Computed values

Compound & Symmetry & System & Functional & Density of states within about 0.2 eV of the Fermi level [states/eV per atom] \\
\hline
(100) tetragonal MoNTa surface & No. 129 & 7.7 Å slab & optB88-vdW & 0.692 \\